DFT results

At the HSE06 level, Cd₃InMgNaO₆ in #5 shows a calculated direct band gap of 2.42 eV and a calculated band gap including spin-orbit coupling of 2.23 eV.
According to HSE06, GeSSnTe in #160 has a calculated direct band gap of 0.66 eV and a calculated band gap including spin-orbit coupling of 0.48 eV.
At the HSE06 level, O₁₀ScSi₂Sr₂Ta in #2 shows a calculated direct band gap of 5.56 eV, a crystallographic density Dx of 4.93 g/cm^3 and a ΔE vs. competing phases of 11 meV/atom.
According to HSE06, GaLiSe₂ in #115 has a calculated direct band gap of 2.38 eV. When GaLiSe2 (Pna21) is measured, the band gap is 3.65 eV (single crystal, 298 K).
According to r2SCAN+U, Mn2CrSbO6 in R32 has a calculated direct band gap of 0.90 eV.
At the HSE06 level, NaSi₁₃C₁₂H₉ in #1 shows a calculated direct band gap of 3.40 eV.
According to HSE06, Hf2Pt2SnGe in P-4m2 has a calculated direct band gap of 1.35 eV and a calculated band gap including spin-orbit coupling of 1.23 eV.
According to r2SCAN+rVV10, AgAlSiTe₄ in #82 has a calculated direct band gap of 1.92 eV.
According to HSE06, K₂Mo₃S₁₃ in #157 has a calculated direct band gap of 2.22 eV.
At the HSE06 level, Tb2MnSe4 in Pnma (remark: 4f levels left out) shows a calculated direct band gap of 2.61 eV and a calculated band gap including spin-orbit coupling of 2.52 eV.
At the HSE06 level, Ag₂SeSnTe₂ in #36 shows a calculated direct band gap of 0.53 eV and a calculated band gap including spin-orbit coupling of 0.36 eV.
According to HSE06, LuO₃Si in #92 has a calculated direct band gap of 5.67 eV and a calculated band gap including spin-orbit coupling of 5.60 eV.